Calculated properties

compound	space group	system	functional	remark	result
Ti3SiC2	P63/mmc	Au on Si's site	RPBE on r²SCAN geometries	not checked against measurements	Au impurity formation energy, referenced to bulk Au and bulk Si 0.76 eV
gallium arsenide	-	vacancy–Se complex (V(Ga)–Se(As)), charge 0, spin 1, about Cs symmetry, nucleus: Ga with 4 As at 2.46 to 2.48 Å, 4.52 Å from the atom with the most spin, mean of 2 alike	PBEsol on HSE06 geometries	the ground state is unsure	integrated spin magnetization in the atom's Voronoi volume 0.025 electrons
HfN	Fm-3m	Cr on Hf's site	optB86b-vdW on r²SCAN geometries	not checked against measurements	Cr impurity formation energy, referenced to bulk Cr and bulk Hf 3.13 eV
BiSbTe3	No. 10	Mg interstitial (Mg(i)), atomically ordered alloy	HSE06	a further charge may be stable; a lower state may be missing; this method missed its lab check	maximum stable charge state 2 e; lowest stable net charge 0.00 e
hydroxylated β-Ga2O3(010) with 5.8 terminal and 5.8 bridging OH/nm²	-	reaction O-H* + ZrCp(NMe2)3 → O-Zr(C5H5)(NMe2)2* + HNMe2 (first ligand exchange), in-plane supercell area 1.37 nm²	r²SCAN+rVV10	not checked against measurements	E_ads of the unreacted molecule (negative = bound) -1.28 eV; reaction energy with both reactants and products at infinite separation -1.48 eV; best-site reaction energy including product desorption, from separated reactants to separated products (best of the sites found) -2.05 eV; product-complex energy relative to the separated reactants (products adsorbed, not yet desorbed) -1.78 eV; energy cost of desorbing the gaseous product from the surface 0.31 eV
IGZO	No. 10	W dopant on a Ga site (W(Ga)), Ga and Zn ordered in rows, charge +2, spin 1/2, about Cs symmetry, nucleus: Zn with 4 O at 1.92 to 2.06 Å, 3.3 Å from the atom with the most spin, mean of 2 alike	PBEsol on HSE06 geometries	sensitive to the k-mesh	CQ(⁶⁷Zn) 14.5 MHz; integrated spin magnetization in the atom's Voronoi volume 0.001 electrons
surface reaction SiCl2SiCl3(a) → SiCl3(a) + SiCl2(a) on NiSi(010) terminated by both Ni and Si atoms (cell with b < a < c)	-	-	harmonic transition-state theory on optB88-vdW//rev-vdW-DF2	the same calculation in rev-vdW-DF2 missed its lab check on barriers; the saddle has no imaginary mode on a rigid slab	200 °C forward rate constant, log10(k/s⁻¹) 8.4; 300 °C forward rate constant, log10(k/s⁻¹) 9.1; 400 °C forward rate constant, log10(k/s⁻¹) 9.6; log10(k_rev/s⁻¹) at 300 °C, per site at unit coverages 1.3
amorphous In-Zn oxide (In:Zn = 5:1)	-	In atom (bonded to 5 O and 1 H; to 6 O without the defect; 1.98 Å from the defect) at an O vacancy holding one H (charge +1; as H on metal; the missing O was bonded to 3 In; nearest metals In at 1.9 Å, In at 2.0 Å, In at 2.1 Å, In at 3.6 Å and In at 3.7 Å)	HSE06 on r²SCAN geometries	such values missed their lab check, which had only other elements; a learned potential made the glass	¹¹⁵In C_Q 210 MHz
m-zirconia	-	Y–Nb complex (Y(Zr)–Nb(Zr)), charge +1, spin 1/2, about C1 symmetry, nucleus: Zr with 7 O at 2.03 to 2.34 Å, 2.17 Å from the atom with the most spin	PBEsol on HSE06 geometries	-	quadrupole interaction constant eQV_zz/h for zirconium-91 20.1 MHz; integrated spin magnetization in the atom's Voronoi volume -0.012 electrons
HCl-induced splitting of Al(OH)2(H2O)-NHAl(OH)2(H2O) (AlN model cluster) at its Al–N bond under aqueous conditions	-	microsolvated by 3 additional waters, etchant at 1 mol L⁻¹ with its components already associated, alternative to the lowest-energy path found, new group first adds to the metal	ωB97M-V/SMD//B3LYP-D4	this method missed its lab check; the metal has fewer neighbors than in many solids, so may react far more easily than its film; the metal may hold too few waters; ωB97M-V's barriers on metals are below measured ones; forms with a further bridge, which can be much lower, were left out	free energy of activation ΔG_act (25 °C, max. rise from reactants or any prior minimum) 65.6 kJ/mol
α-cristobalite SiO2(101) at a single-silanol coverage of 4.9 groups/nm²	-	etch step (*O)3Si(OCH3) + HF(g) + H2O(g) → (*O)2SiF(OCH3) + *OH + H2O(g) (HF breaking the Si-O back bond, with H2O as the proton's relay), A_cell = 1.63 nm²	rev-vdW-DF2//r²SCAN+rVV10	r2SCAN+rVV10 missed its lab check on barriers	transition-state energy minus the sum of the isolated reactant energies -0.15 eV
a shorted capacitor of polar (Pca21) Hf0.5Zr0.5O2 (001) between Mo(110) electrodes	-	8 cation planes thick, ordered alloy, bcc Mo strained to fit the film, abrupt single-domain model, polarization counted from cubic fluorite, with Ta in place of the metal of the electrode's first plane at its top interface, polarized toward the top interface	RPBE on r²SCAN+rVV10 geometries	not checked against measurements	out-of-plane electric field Ez inside the film (negative if antiparallel to P) -1.8 MV/cm
the reaction CHCCHCCHO* + O* → CHCCHCCO* + OH* on Rh(100)	-	-	RPBE//rev-vdW-DF2	not checked against measurements	surface reaction energy ΔE, each adsorbate in its own cell -0.41 eV
polar orthorhombic (Pca21) HfO2 with Mg on 6.25% of the cation sites and Nb on 12.5% of the cation sites	-	stress-free, one quasi-random Hf26Nb4Mg2O64 cell, lowest unconstrained path found for polarization reversal in 32 formula units	r2SCAN	not checked against measurements	polarisation switching barrier 52.6 meV per formula unit
Ge(110) covered with hydrogen except at the reacting site	-	band of the bend of GeH bonded to three Ge (2 modes per cell) beside the reacting site before the step PH3(g) → PH2* + H* (at two bonded surface atoms (bare Ge and bare Ge)), 1.4 nm² per periodic cell	r²SCAN+rVV10	not checked against measurements	infrared band strength per cell for out-of-plane polarisation 1.5 km/mol
B-substituted diamond (Fd-3m, B/(B+C) = 3.12%, B content 5.5×10²¹ cm⁻³)	-	periodic dopants in the neutral charge state, lattice vectors of the r2SCAN-relaxed undoped host, spin-orbit effects omitted	LAK on r²SCAN geometries	not checked against measurements	root-mean-square matrix element for hole scattering by dopants, multiplied by the cell volume, at wavevector transfer 1.25 Å⁻¹ and 0.82 eV from the band edge 58 eV Å³